## perovskite BaTiO3 with 1 Ga for Ti and 1 Ta for Ti in 8 formula units, lowest arrangement found, stress-free, space group Cm, pseudocubic axes a ≤ b ≤ c, single domain at 0 K and fixed strain
LDA results
remark: the same calculation in r2SCAN+rVV10 missed its lab check; seems to include a switch that may be irreversible; the cell is polar, so this may be a frozen ferroelectric's response
relative permittivity ε_r in the b direction from the D–E chord between ±1 MV/cm: 162
b-axis induced polarization at E = 1 MV/cm (stiffer bias polarity): 5.82 μC cm⁻²
volumetric capacitive energy density at 1 MV cm⁻¹ along b, for the field sign giving the smaller induced polarization: 2.65 J/cm³
induced dipole moment per unit volume at 1 MV/cm along the dielectrically softer sense of b: 22.63 μC cm⁻²
charged energy density for a b-axis field of 1 MV/cm with the dielectrically softer polarity: 2.76 J/cm³

## α-cristobalite SiO2(101) slab with 4.9 single Si–OH groups per square nanometer of surface, reaction O-H* + GeCl4 + NMe3 → O-GeCl3* + NMe3·HCl (first ligand exchange), 1.63 nm² supercell
HSE06-D3(BJ)//r²SCAN+rVV10 with a ωB97M-V cluster correction results
remark: not checked against measurements
coadsorption energy of both molecules in the pre-reaction state, negative when bound: -1.36 eV
E(separated products) − E(separated reactants): -0.57 eV
energy of reaction with all products still adsorbed, relative to the isolated reactants: -1.97 eV
energy cost of releasing the product molecule from the surface into the gas phase: 1.39 eV

## hydroxylated α-Al2O3(0001) slab bearing 15.3 bridging OH per square nanometer of surface, band of the rock of CH2 bonded to C and Ru (mixed with the twist of CH2 bonded to C and Ru; the 2nd highest in wavenumber of 3 such; one mode per cell) at the reacting site after the step Ru(dmbd)(CO)3 → Ru(dmbd)(CO)2* + CO (dmbd = 2,3-dimethylbutadiene), cell area 1.4 nm²
r²SCAN+rVV10 results
remark: the product may have lower forms
relative weight of the specified vibration in the band: 42 %

## Si2H6* → SiH3SiH2* + H* on Cl-precovered, Si-terminated NiSi2(111) (9.5 Cl/nm²), surface cell area 1.15 nm²
optB88-vdW//rev-vdW-DF2 results
remark: not checked against measurements; the surface itself rearranges; the layer rearranges into a higher form than its reference, and a lower one may exist
reaction energy E_rxn, non-interacting separate adsorbates: 0.62 eV

## bare Ge(100), with buckled dimers (p(2×2)), one impact of a neutral 15 eV Ar atom, incident along the normal, aimed at a point 0.1 Å from the middle of the widest gap between the top atoms, on a line that passes 1.88 Å from Ge 1.6 Å below the top and 0.26 Å from Ge 3.0 Å below the top, slab at 0 K
r²SCAN molecular dynamics results
remark: one trajectory, not a mean
end-of-run kinetic energy of the non-escaping atoms at t = 574 fs: 3.20 eV
increase in potential energy at the end of the 574 fs run: 5.56 eV
energy dissipated by the damping representing the surrounding solid by the end of the 574 fs run: 3.19 eV

## rock-salt lead monoselenide, phosphorus interstitial defect
HSE results
remark: this charge state isn't settled
minimum P–Se interatomic distance in charge state +3: 2.23 Å
minimum P–Se interatomic distance in charge state -1: 2.21 Å

## bare Mo(110) surface, C atom (bonded to H, 2 C and Ru, and to Mo of the surface) of intact adsorbed (2,4-dimethylpentadienyl)(ethylcyclopentadienyl)ruthenium, surface concentration Γ = 0.89 nm⁻²
RPBE ΔSCF on r²SCAN+rVV10 geometries results
remark: its lab check passed, but had no case like this; partly dissociated, with a bond stretched by over 18%
C 1s core-level binding energy relative to E_F (calibrated against one experimental peak): 284.79 eV

## reaction HfCp2(NH)Cl* → HfCp2(NH)* + Cl* on Hf/N-terminated HfN(100)
optB88-vdW//rev-vdW-DF2 results
remark: the same calculation in rev-vdW-DF2 missed its lab check
reaction barrier measured from the adsorbed reactant: 0.12 eV

## gallium monoarsenide, gallium antisite on the arsenic site complexed with a sulfur atom occupying an arsenic lattice site, charge +1, spin 1, about Cs symmetry, nucleus: S with 4 Ga at 2.44 to 2.50 Å, part of the defect, 4.03 Å from the atom with the most spin
HSE results
remark: the ground state is unsure; the isotropic part lacks core polarization
³³S A-tensor eigenvalue with the smallest absolute value: -0.46 MHz
principal component of A(³³S) with the second-largest magnitude: -1.02 MHz
³³S A-tensor eigenvalue with the largest absolute value: -1.08 MHz

## amorphous Ga-Zn oxide (Ga:Zn = 5:1), Ga atom (neighbours O at 1.83, 1.86, 1.90 and 1.93 Å; nearest metal Ga at 2.95 Å; 3.47 Å from the defect) at interstitial H (charge +1; as a hydroxyl; nearest metals Ga at 2.4 Å, Ga at 2.5 Å, Ga at 2.9 Å, Ga at 3.1 Å and Zn at 3.3 Å)
r²SCAN ΔSCF results
remark: not checked against measurements; a learned potential made the glass; without the cell's charged background, about 0.2 eV higher per unit of positive charge
Ga 2p XPS binding energy shift vs. the mean over Ga atoms in the defect-free film: 0.69 eV

## Si–O bond cleavage in SiH(OSiH3)2–OSiH3 (HSQ cluster model) by HF2⁻ in aqueous solution, extra explicit waters: 3, etchant: 1 M, mechanism: associative
r²SCAN-D4/SMD//B3LYP-D4 results
remark: this method missed its lab check
ΔG‡(25 °C, largest rise from reactants or any earlier minimum): 45.2 kJ/mol
log₁₀(k_TST/s⁻¹) per bond (25 °C, [etchant] = 1 M): 4.9

## non-crystalline In–Ga–Zn oxide with [In]:[Ga]:[Zn] = 3:2:1, H atom (neighbours Ga at 1.63 Å (which has 3 O), In at 2.02 Å (5 O); nearest O at 2.68 and 2.79 Å) at an O vacancy holding one H (charge +1; as H on metal; the missing O was bonded to 1 In, 2 Ga and 1 Zn; nearest metals Ga at 1.9 Å, In at 2.4 Å, Zn at 2.5 Å, Ga at 2.6 Å and Ga at 3.5 Å)
LAK on r²SCAN geometries results
remark: such values missed their lab check, which had only other elements; a learned potential made the glass
²H NMR quadrupolar coupling parameter C_Q: 0.082 MHz
η_Q: 0.12